amorphous In-Ga-Zn oxide (In:Ga:Zn = 1:2:1), Zn atom (with a share of the trapped electrons; neighbours O at 1.95, 1.97 and 2.00 Å; nearest metal In at 2.64 Å; 5.17 Å from the defect) at interstitial H (charge -1; as a hydroxyl; nearest metals In at 2.6 Å, In at 2.6 Å, Ga at 2.7 Å, Ga at 2.8 Å and Ga at 3.0 Å) | r2SCAN ΔSCF (remark: not checked against measurements; a learned potential made the glass; metals trap two of the electrons, and in HSE06 such forms are almost never as stable as charge +1; includes a lasting rearrangement of the glass; without the cell's charged background, about 0.2 eV higher per unit of positive charge) | zinc 2p core-level binding energy minus its mean value in the film without defects: 0.09 eV
amorphous In-Zn oxide (In:Zn = 1:1), metal with a share of the trapped electrons at an O vacancy (charge 0) | HSE06 ΔSCF on r2SCAN geometries (remark: not checked against measurements; a learned potential made the glass; some sites may ionize in a larger cell; some sites include a lasting rearrangement of the glass) | average Zn 2p binding energy shift for 10 sites occupied by Zn, with respect to the Zn average in the defect-free film: 0.16 eV | lowest Zn 2p chemical shift from the mean zinc binding energy in the defect-free film (10 sites where the atom is zinc): -0.21 eV | Zn 2p core-level binding energy shift relative to the Zn average in the defect-free film (maximum over 10 sites where the atom is Zn): 0.50 eV | 1-sigma scatter of the Zn 2p core-electron binding energy shift (ΔCEBE) across 10 sites where the atom concerned is zinc: 0.23 eV
bilayer of a-Al2O3 on top of a-In3GaZn2O8, Zn atom (bonded to 4 O at 1.92 to 2.20 Å; 2.9 Å from the defect's centre; 1.8 Å into the amorphous In3GaZn2O8 from the interface) at an In vacancy with added H (charge 0; 1.7 Å into the amorphous In3GaZn2O8 from the interface) in a stack | PBEsol ΔSCF on HSE06 geometries (remark: atoms' shifts narrowly missed their lab check; one small model of the interface) | E_B − ⟨E_B⟩ for Zn 2p (average taken inside the amorphous In3GaZn2O8 without the defect): 0.16 eV | initial-state (IS) core-level shift ΔE_IS of Zn 2p, with the mean binding energy inside the defect-free amorphous In3GaZn2O8 taken as zero: -0.04 eV | Zn 2p final-state shift, referenced to the mean peak position in the interior of the pristine amorphous In3GaZn2O8: 0.20 eV
amorphous In-Zn oxide (In:Zn = 1:2), nearest metal to an H on metal at an O vacancy holding two H (charge 0) | HSE06 ΔSCF on r2SCAN geometries (remark: not checked against measurements; a learned potential made the glass; some sites include a lasting rearrangement of the glass) | average Zn 2p binding energy shift for 13 sites occupied by Zn, with respect to the Zn average in the defect-free film: 0.14 eV | lowest Zn 2p chemical shift from the mean zinc binding energy in the defect-free film (13 sites where the atom is zinc): -0.29 eV | Zn 2p core-level binding energy shift relative to the Zn average in the defect-free film (maximum over 13 sites where the atom is Zn): 0.76 eV | 1-sigma scatter of the Zn 2p core-electron binding energy shift (ΔCEBE) across 13 sites where the atom concerned is zinc: 0.25 eV | mean Zn 2p binding-energy shift of the 9 sites coordinated by 3 O and 1 H, referenced to the mean for Zn in the defect-free film: 0.21 eV | mean Zn 2p binding-energy shift of the 3 sites coordinated by 4 O and 1 H, referenced to the mean for Zn in the defect-free film: 0.08 eV
bilayer of a-Al2O3 on top of a-InGaZnO4, Zn atom (bonded to 4 O at 1.87 to 2.16 Å; 2.3 Å from the defect's centre; 0.8 Å into the amorphous InGaZnO4 from the interface) at an O vacancy (charge +2; 0.2 Å into the amorphous InGaZnO4 from the interface) in a stack | PBEsol ΔSCF on HSE06 geometries (remark: atoms' shifts narrowly missed their lab check; one small model of the interface; includes a wider rearrangement of the stack) | defect-induced shift in the Zn 2p binding energy of the same atom: 0.78 eV | Zn 2p initial-state shift referenced to the same atom without the defect: 0.84 eV | final-state contribution to the Zn 2p core-level shift relative to the same atom without the defect: -0.06 eV
amorphous indium gallium zinc oxide with an atomic ratio of In:Ga:Zn = 1:3:6, Zn atom (neighbours O at 1.93, 1.95, 2.02 and 2.02 Å; nearest metal Zn at 2.77 Å), pristine, quenched model 7 | r2SCAN ΔSCF (remark: not checked against measurements; a learned potential made the glass) | zinc 2p core-level binding energy minus its mean value in the film without defects: 0.15 eV
amorphous Ga-Zn-O with Ga:Zn = 1:1, Zn atom (with a share of the trapped electrons; neighbours O at 1.90 and 2.01 Å; nearest metal Zn at 2.38 Å; 1.88 Å from the defect) at an O vacancy (charge 0; the missing O was bonded to 4 Zn; nearest metals Zn at 1.8 Å, Zn at 1.8 Å, Zn at 1.9 Å, Zn at 3.0 Å and Ga at 3.3 Å) | HSE06 ΔSCF on r2SCAN geometries (remark: not checked against measurements; a learned potential made the glass) | zinc 2p core-level binding energy minus its mean value in the film without defects: 0.13 eV
amorphous Ga-Zn-O with Ga:Zn = 1:2, Zn atom (neighbours O at 1.93, 1.98, 2.07 and 2.08 Å; nearest metal Zn at 2.81 Å), pristine, quenched model 6 | r2SCAN ΔSCF (remark: not checked against measurements; a learned potential made the glass) | zinc 2p core-level binding energy minus its mean value in the film without defects: 0.56 eV